Calculated properties

Pt<sub>2</sub>Co<sub>3</sub>Fe<sub>3</sub> (Fmmm, No. 69) | PBEsol+DMFT | maximum dynamically screened moment of a d shell in the paramagnetic state: 2.266 μB | instantaneous d-shell moment (maximum over sites): 2.630 μB
Au<sub>2</sub>Pd<sub>6</sub>Nb (Immm, No. 71) | PBEsol+DMFT | maximum dynamically screened moment of a d shell in the paramagnetic state: 0.086 μB | instantaneous d-shell moment (maximum over sites): 1.738 μB | mass enhancement factor: 1.078
cubic NbBaO<sub>3</sub>, Cl-for-O substitution (ClO), substituted fraction x = 1/24 | PBEsol+DMFT | maximum dynamically screened moment of a d shell in the paramagnetic state: 0.277 μB | instantaneous d-shell moment (maximum over sites): 1.556 μB
1T-niobium(IV) telluride (P-3m1, No. 164) | PBEsol+DMFT | maximum dynamically screened moment of a d shell in the paramagnetic state: 0.197 μB | instantaneous d-shell moment (maximum over sites): 1.773 μB | mass enhancement factor: 1.143
Cr<sub>3</sub>Ti<sub>2</sub>Hf<sub>2</sub>N<sub>7</sub> (R3m, No. 160), C-for-N substitution (CN) (site 6 of 7), dopant: C, 4.76% | PBEsol+DMFT | maximum dynamically screened moment of a d shell in the paramagnetic state: 2.183 μB | instantaneous d-shell moment (maximum over sites): 2.616 μB
Cu<sub>6</sub>Ni<sub>6</sub>Mn<sub>3</sub>Sc (R3, No. 146) | PBEsol+DMFT | maximum dynamically screened moment of a d shell in the paramagnetic state: 3.663 μB | instantaneous d-shell moment (maximum over sites): 3.791 μB
Au<sub>2</sub>Ti (I4/mmm, No. 139) | PBEsol+DMFT | maximum dynamically screened moment of a d shell in the paramagnetic state: 0.423 μB | instantaneous d-shell moment (maximum over sites): 1.687 μB
Ni<sub>5</sub>Pt<sub>7</sub> (P2/m, No. 10), neutral vacancy on the Ni sublattice (VNi) (next to 5 Ni and 7 Pt), 24-atom supercell | PBEsol+DMFT | maximum dynamically screened moment of a d shell in the paramagnetic state: 0.404 μB | instantaneous d-shell moment (maximum over sites): 1.071 μB